When substitutional O at the Mo site 4.6 Å below the Mo/Si-terminated (110) surface of tetragonal MoSi2 (O shifts off the site during geometry optimization) is calculated with RPBE on rescaled rev-vdW-DF2 geometries (remark: the same calculation in rev-vdW-DF2 missed its lab check on pure metals), the energy to replace one molybdenum atom with oxygen, using gaseous H2O minus H2 as the source and solid molybdenum as the sink is 4.27 eV.
We ran rev-vdW-DF2 on Sb in place of one Al atom 4.2 Å below the Al/Ni-terminated NiAl(110) surface (remark: this method missed its lab check on pure metals) and found that its substitution energy E_sub with SbH3 gas minus 3/2 H2 as the Sb reservoir and solid Al as the Al reservoir is 0.63 eV.
When Ti-doped Pt(111) (one substitutional dopant, site 2.3 Å below the surface) is calculated with BEEF-vdW on rescaled rev-vdW-DF2 geometries (remark: the same calculation in rev-vdW-DF2 missed its lab check on pure metals), the Ti_Pt defect formation energy with chemical potentials from solid Ti and solid Pt is -4.03 eV and the seg. energy (ref. like site at depth 4.6 Å, negative favors this site) is -0.22 eV.
We ran RPBE on rescaled rev-vdW-DF2 geometries on Ni-doped Ru(0001) (one substitutional dopant, site 2.1 Å below the surface) (remark: the same calculation in rev-vdW-DF2 missed its lab check on pure metals) and found that its substitution energy relative to bulk Ru and ferromagnetic bulk Ni is 0.44 eV and its seg. energy (ref. like site at depth 4.2 Å, negative favors this site) is 0.15 eV.
We ran rev-vdW-DF2 on N in place of one Al atom 2.2 Å below the Al/Rh-terminated RhAl(110) surface (N relaxes off the site) (remark: this method missed its lab check on pure metals) and found that its substitution energy E_sub with NH3 gas minus 3/2 H2 as the N reservoir and solid Al as the Al reservoir is 4.98 eV and its seg. energy (ref. like site at depth 4.3 Å, negative favors this site) is -0.69 eV.
We ran r2SCAN+rVV10 on rescaled rev-vdW-DF2 geometries on Ni2Si(100) (δ phase, Ni termination) with Sn on one top-plane Ni site (cell edges b₀ < a₀ < c₀) (remark: the same calculation in rev-vdW-DF2 missed its lab check on pure metals; the clean slab may be magnetic) and found that its substitution energy (Sn taken from solid α-Sn, Ni returned to ferromagnetic solid Ni) is -0.58 eV.
When substitutional As at the Co site 0.9 Å below the Co/Si-terminated CoSi(100) surface (As shifts off the site during geometry optimization) is calculated with r2SCAN+rVV10 on rescaled rev-vdW-DF2 geometries (remark: the same calculation in rev-vdW-DF2 missed its lab check on pure metals; the slab may have a lower magnetic state; the clean slab may be magnetic), the substitution energy of As for Co (As referenced to gas-phase AsH3 minus 3/2 H2, Co to ferromagnetic bulk Co) is -0.54 eV.
We ran RPBE on rescaled rev-vdW-DF2 geometries on C-doped Mo(111) (one substitutional dopant, site 2.5 Å below the surface) (C shifts off the site during geometry optimization) (remark: the same calculation in rev-vdW-DF2 missed its lab check on pure metals; metastable, as a structure with a displaced host atom lies over 1 eV lower) and found that its formation energy of substitutional C at the Mo site with respect to CH4(g) − 2 H2(g) and Mo(s) is 3.76 eV and its seg. energy (ref. like site at depth 5.2 Å, negative favors this site) is -0.36 eV.
When Al-doped Rh(110) (one substitutional dopant, site 1.2 Å below the surface) is calculated with RPBE on rescaled rev-vdW-DF2 geometries (remark: the same calculation in rev-vdW-DF2 missed its lab check on pure metals), the Al_Rh defect formation energy with chemical potentials from solid Al and solid Rh is -2.08 eV.
When one Ag-for-Si substitution 3.1 Å deep in C54-type TiSi2(111) with Si termination (a < b < c setting) is calculated with rev-vdW-DF2 (remark: this method missed its lab check on pure metals; the clean surface is partly reconstructed), the Ag_Si defect formation energy with chemical potentials from solid Ag and solid Si is 1.69 eV and the seg. energy (ref. like site at depth 4.4 Å, negative favors this site) is -0.22 eV.
When one chlorine atom incorporated on the iridium sublattice of IrAl at 2.3 Å below the Al/Ir-terminated (110) face (Cl shifts off the site during geometry optimization) is calculated with rev-vdW-DF2 (remark: this method missed its lab check on pure metals; metastable, as the impurity lies over 1 eV lower away from the site), the reaction energy for substituting Cl for Ir, consuming HCl(g) and yielding ½ H2(g) and Ir(s) is 4.01 eV and the seg. energy (ref. like site at depth 4.4 Å, negative favors this site) is -1.10 eV.
We ran BEEF-vdW on rescaled rev-vdW-DF2 geometries on Hf-substituted TaSi2(10-12) (Si-terminated, one Si → Hf, site depth 1.9 Å) (remark: the same calculation in rev-vdW-DF2 missed its lab check on pure metals) and found that its Hf_Si defect formation energy with chemical potentials from solid Hf and solid Si is 1.82 eV and its seg. energy (ref. like site at depth 4.2 Å, negative favors this site) is 0.20 eV.